First-principles data

Formula, Case, Theory, Remark, Result
m-HfO2, "Hf-site Os, most favourable atomic arrangement for each defect charge", HSE06, not checked against measurements, "Ω_rel for q = -1 with EF at the valence-band maximum 0.5 Å³; relaxation volume for q = -1, EF at the CBM 0.5 Å³"
HfO2:Mg (3.12 cat%) in the monoclinic P21/c phase with compensating V_O on 1.56% of sites, "εxx = εyy = -3% referred to the polar phase's (111) plane, this phase's own lowest-energy orientation, one SQS realization, Hf31MgO63", r²SCAN+rVV10, the monoclinic phase is strongly distorted, ECN of Mg 5.4; average bond length of Mg 2.072 Å; ECN of Hf 6.4; average bond length of Hf 2.104 Å; ECN of O 3.3; average bond length of O 2.107 Å
PH3 adsorbed on bare β-Mo2N(001), "coverage 0.69 per nm², intact", rev-vdW-DF2, "the surface is metastable, as it has a lower form; at best metastable, as a reacted form is lower in r2SCAN+rVV10", shortest P(adsorbate)-Mo(surface) bond length 2.48 Å
gaseous Ni(acnac)2, acnac: 4-methylamino-3-penten-2-onato, PBE0-D3(BJ), a ground state's spin is unsure, ES − ET 11.5 kJ mol⁻¹